{"compound": "thallium copper telluride (TlCu2Te2)", "space_group": "I4/mmm", "system": "crystal structure from r2SCAN", "method": "r²SCAN with spin–orbit coupling", "mean Fermi velocity [×10⁵ m/s]": 5.65}
{"compound": "A15 Mo3Os", "system": "crystal structure from r2SCAN", "method": "LAK", "mean Fermi velocity [×10⁵ m/s]": 4.27}